Task: estimate the r²SCAN+U result for triclinic Cs<sub>3</sub>Mn<sub>3</sub>V<sub>4</sub>O<sub>16</sub> (cesium manganese vanadium oxide) [P-1].
Answer: density ρ 3.89 g/cm³ and energy relative to competing phases -18 meV atom⁻¹